Cu8Au2Si in C2/m was studied in HISS, where its calculated band gap equals 0.00 eV.